First-principles data

| Compound | Case | Method | Remark | Result |
|---|---|---|---|---|
| bare Cu(111) substrate | ordered monolayer of the thiol C6H6S (R-SH → RS* + ½ H2, R = phenyl) | optB88-vdW on rev-vdW-DF2 geometries | this kind of calculation missed its lab check; without the metal adatoms that real thiolates bind | grafting density giving the lowest per-molecule energy (of 3.64, 4.55 and 5.21) 3.64 molecules/nm² |
| bare (0001) surface of α-Al2O3 | ordered monolayer of the phosphonic acid C11H25O3P (R-PO(OH)2 → RPO3H* + H*, R = undecyl, H* on a surface anion) | rev-vdW-DF2 | this kind of calculation missed its lab check; at one density or more, protons moved, so the layer isn't quite the equation's product; at one density or more, includes a rearrangement of the surface | grafting density giving the lowest per-molecule energy (of 2.56, 3.41 and 5.11) 2.56 molecules/nm² |